Calculated properties

- NdThCo4 (No. 47): r2SCAN (remark: 4f moments left out) maximum atomic magnetic moment μ_max 1.72 Bohr magnetons, J_s 0.00 T, magnitude of the spin polarization at the Fermi level 0.00 %, ferromagnetic stabilization energy relative to the lowest competing magnetic order -34 meV per magnetic atom
- Zr3Al2N (P4132): r2SCAN (remark: the magnetic order is undecided) maximum atomic magnetic moment μ_max 0.07 Bohr magnetons, J_s 0.06 T, magnitude of the spin polarization at the Fermi level 30 %
- Zn2V4O9 (No. 15): r2SCAN+U (remark: the magnetic order is undecided) maximum atomic magnetic moment μ_max 1.47 Bohr magnetons, J_s 0.00 T, ferromagnetic stabilization energy relative to the lowest competing magnetic order -5 meV per magnetic atom
- Li2Mn3Si2O8 (No. 1): r2SCAN+U maximum atomic magnetic moment μ_max 4.10 Bohr magnetons, J_s 0.00 T, ferromagnetic stabilization energy relative to the lowest competing magnetic order -34 meV per magnetic atom